{"compound": "V2W", "space_group": "Fd-3m", "method": "r2SCAN meta-GGA", "Fermi-level density of states [per eV per atom]": 0.48}